Task: estimate the r²SCAN result for the (001) surface of RuMo2S4 (P-1) (ending in S over S and Ru, from the bulk band edges).
Answer: VBM depth below vacuum 5.60 eV